First-principles data

Calculations on a near-interface Ga vacancy with 2 added H in an amorphous SiO2/amorphous InGaZnO4 stack (a-InGaZnO4 side of interface 1, d = 2.6 Å) with DFT (r2SCAN) (remark: one site in one model; the defect moves or rebonds away from this site; includes a wider rearrangement of the stack; an unsure charge correction; not checked against measurements) yield a binding energy of 2 H relative to free atoms (positive = bound), in charge state +3 before and after of 8.86 eV.